{"formula": "unsupported ultrathin film of rutile-phase TiO₂ (P42/mnm) consisting of 6 cation planes parallel to (110)", "case": "2×1 surface cell, unpassivated surfaces, 1 Mg_Ti and 1 V_O per 38 Å² supercell, dopants in the central layers of the slab", "xc": "one-shot HSE06 on r2SCAN+rVV10 orbitals and geometries", "remark": "not checked against measurements", "solution energy (taking up rock-salt MgO and giving off rutile TiO2) [eV per Mg]": 1.384}
{"formula": "α-cristobalite SiO₂(101) surface with 4.9 single silanol groups per nm²", "case": "band of the torsion of OH bonded to Si (one mode per cell) at the reacting site after the step Hf-O-H* + SiMe3(NMe2) → Hf-O-SiMe3* + HNMe2 (earlier: HfCl4 binds at O-H and loses Cl as HCl, then H2O replaces the grafted group's Cl with OH, releasing HCl (three times)), in-plane cell area of 1.6 nm²", "xc": "r2SCAN+rVV10", "remark": "such values missed their lab check in r2SCAN+rVV10; the product may have lower forms", "harmonic frequency [cm⁻¹]": 774}
{"formula": "amorphous GeSe", "case": "reaction Ge-Se + H2 → Ge-H + H-Se of one molecule with one Ge-Se bond, mean over 3 typical bonds", "xc": "r2SCAN on r2SCAN+rVV10 geometries", "remark": "the same calculation in r2SCAN+rVV10 missed its lab check on reaction energies; a learned potential made the glass; many such bonds gave no path; at some sites the attacked bond doesn't fully break; at some sites it includes a lasting rearrangement of the glass", "energy of reaction from the separated gas molecule and glass, negative when energetically favored [eV]": 1.29}
{"formula": "amorphous In-Zn-O with In:Zn = 5:1", "case": "O atom (bonded to 3 In; 3.80 Å from the defect) at an O vacancy (charge 0; the missing O was bonded to 3 In; nearest metals In at 1.8 Å, In at 1.9 Å, In at 2.4 Å, Zn at 3.0 Å and In at 3.8 Å)", "xc": "r²SCAN", "remark": "such values missed their lab check; a learned potential made the glass", "¹⁷O NMR quadrupolar coupling parameter C_Q [MHz]": 2.85, "quadrupolar asymmetry parameter η_Q": 0.82}
{"formula": "transition state of the gas-phase silylation Rh(acac)(cod) + SiHCl3 → Rh(SiCl3)(cod) + Hacac", "case": "singlet path, step 2 of 2; Hacac: acetylacetone (enol), acac: acetylacetonate, cod: 1,5-cyclooctadiene", "xc": "ωB97X-D3(BJ)", "Rh–O distance (bond broken in the reaction) [Å]": 2.00, "MBO of the Rh–O bond that breaks in the reaction": 0.46, "H–Si distance (bond broken in the reaction) [Å]": 2.35, "MBO of the H–Si bond that breaks in the reaction": 0.11, "separation of the rhodium and silicon atoms between which the reaction forms a bond [Å]": 2.23, "Rh-Si Mayer bond order (bond formed by the reaction)": 0.96}
{"formula": "clean Si(001)-2×1", "case": "gain peak (mostly the antisymmetric stretch of H bonded to Si and Sn) in the infrared difference spectrum (after less before, reacting groups only, field normal to the surface, 20 cm-1 line width) of the step SnH4(g) → SnH3* + H* (at neighbouring atoms of two dimers in one row (bare Si and bare Ge)), 2.4 nm² cell", "xc": "r2SCAN+rVV10", "remark": "not checked against measurements; the product may have lower forms", "IR intensity gain per cell, expressed as a single line of equal peak height [km/mol]": 94}
{"formula": "O-precovered Mo(110) (10.7 O per nm²) with adsorbed Al(CH₃)₃", "case": "in-plane cell area 1.12 nm²", "xc": "rev-vdW-DF2", "remark": "an adsorbed state may be short-lived; it may split as it lands; the layer has a lower arrangement that the search missed", "sum of net atomic Bader charges over the adsorbate [e]": 0.31, "change in surface work function after adsorption [eV]": -0.60, "largest harmonic frequency of the adsorbed species [cm⁻¹]": 3010}
{"formula": "V_Si near the Si₃N₄/Si(001) interface", "case": "distance from interface 1 into the Si: 1.2 Å", "xc": "HISS", "remark": "one site in one model; one charge is only metastable; the defect moves or rebonds away from this site; includes a wider rearrangement of the stack; the same calculation in HSE06 missed its lab check", "defect level (+2/+1) above E_V of silicon [eV]": -0.12}